compound	case	functional	remark	infrared intensity (per cell, field normal to the surface) [km/mol]
a-SiO2 surface at a coverage of 4.1 OH/nm²	band of the O-H stretch of hydrogen-bonded OH bonded to Si (mixed with the O-H stretch of weakly hydrogen-bonded OH bonded to Si; the higher in wavenumber of 2 such; one mode per cell) at the reacting site before the step O-H* + O-Si(nPr)Cl2* → (O)2Si(nPr)Cl* + HCl (earlier: Si(nPr)Cl3 binds at O-H and loses Cl as HCl), 1.5 nm² per periodic cell	GGA-PBEsol	not checked against measurements; one small patch, and a learned potential made the glass	180